Computed values

Si(001)-(2×1) with all other surface sites capped by H, reaction SiH3CH3(g) → SiH2CH3* + H* (dissociative adsorption) at neighbouring atoms of two dimers in one row (bare Si and bare Si), lateral cell area of 2.36 nm² | r2SCAN+rVV10 | zero-point vibrational contribution to the activation energy out of the adsorbed precursor state: -0.04 eV | zero-point energy correction to the transition-state energy relative to the separated reactants: -0.02 eV | zero-point correction to E_ads before reaction: 0.02 eV | ΔZPE of reaction (separated reactants → product): 0.05 eV